At the PBEsol on r2SCAN geometries level, vacancy-assisted sodium migration in Ti [P63/mmc, hexagonal] (replacing titanium, with a titanium-site vacancy as its partner) (remark: not checked against measurements; a structure wasn't relaxed in its final electronic state) shows a migration barrier in all three dimensions of 0.69 eV, an E_saddle,max (solute hops) − E_min (solute–vacancy pair) of 0.14 eV and a solute–vacancy binding energy (positive = attractive) of 0.37 eV. According to r2SCAN+rVV10, the band of the antisymmetric C-H stretch of CH3 bonded to C (4 modes per cell) at the reacting site after the step Ru(dmbd)(CO)3 → Ru(dmbd)(CO)2* + CO* (dmbd = 2,3-dimethylbutadiene) on adsorbate-free Al(111) (lateral cell size 1.1 nm²) (remark: the product may have lower forms) has a mean length of the bonds involved in the stretch of 1.093 Å and a Cartesian IFC between the bonded atoms in the bond direction of 29.8 eV/Å².